Formula  Symmetry  System  Functional  Remark  Result
HfZrTi$_{2}$N$_{4}$  I4/mmm, No. 139  (100) surface, 8.8 Å thick layer  DFT (PBE)  -  density of states within about 0.2 eV of the Fermi energy 0.471 states/eV per atom
rock-salt ZrN  -  (001) surface, 6.8 Å thick layer  rVV10  -  density of states within about 0.2 eV of the Fermi energy 0.362 states/eV per atom
rock-salt HfN  -  -  DFT (PBE)  -  density of states within about 0.2 eV of the Fermi energy 0.314 states/eV per atom; mean Fermi velocity ⟨v$_{F}$⟩ 10.63 10⁵ m/s
In$_{2}$Ga  Fmmm, No. 69  (010) surface, 11.9 Å thick layer  DFT (PBEsol)  doubtful  density of states within about 0.2 eV of the Fermi energy 0.488 states/eV per atom
CoNiSi$_{4}$  R$\bar{3}$m, No. 166  (11$\bar{2}$0) surface, 7.5 Å thick layer  vdW-DF-C09  -  density of states within about 0.2 eV of the Fermi energy 0.380 states/eV per atom
rutile VO$_{2}$  P4$_{2}$/mnm, No. 136  (001) surface, 6.8 Å thick layer  DFT (PBEsol)  -  density of states within about 0.2 eV of the Fermi energy 0.654 states/eV per atom
RhNiAs  P4/nmm, No. 129  (100) surface, 7.1 Å thick layer  DFT (PBEsol)  -  density of states within about 0.2 eV of the Fermi energy 0.617 states/eV per atom
Co$_{2}$Cu  P$\bar{3}$m1, No. 164  (11$\bar{2}$0) surface, 4.9 Å thick layer  DFT (PBEsol)  -  density of states within about 0.2 eV of the Fermi energy 0.941 states/eV per atom; spin polarisation of the electronic states near the Fermi level -62.55 %; maximum site-projected spin moment 1.805 Bohr magnetons
TiS$_{2}$  P$\bar{3}$m1, No. 164  -  DFT-LDA  doubtful  density of states within about 0.2 eV of the Fermi energy 0.213 states/eV per atom
IrPtSi$_{2}$  Pmc2$_{1}$, No. 26  (010) surface, 18.2 Å thick layer  DFT (PBE)  -  density of states within about 0.2 eV of the Fermi energy 0.181 states/eV per atom
2H-NbSe$_{2}$  P6$_{3}$/mmc, No. 194  two-dimensional crystal, 3-layer  rev-vdW-DF2  -  density of states within about 0.2 eV of the Fermi energy 0.915 states/eV per atom
HfW  Pm$\bar{3}$m, No. 221  -  DFT-LDA  -  density of states within about 0.2 eV of the Fermi energy 1.539 states/eV per atom; mean Fermi velocity ⟨v$_{F}$⟩ 5.123 10⁵ m/s
ScNb$_{2}$VB$_{4}$  Amm2, No. 38  (010) surface, 8.3 Å thick layer  r2SCAN meta-GGA  -  density of states within about 0.2 eV of the Fermi energy 0.631 states/eV per atom
NaAuPb  Fmmm, No. 69  -  optB88-vdW  -  density of states within about 0.2 eV of the Fermi energy 0.337 states/eV per atom
TbN  Fm-3m  -  WC  doubtful  density of states within about 0.2 eV of the Fermi energy 1.557 states/eV per atom; spin polarisation of the electronic states near the Fermi level -95.27 %
CoAuAl$_{3}$  P3m1, No. 156  -  DFT-LDA  -  density of states within about 0.2 eV of the Fermi energy 0.229 states/eV per atom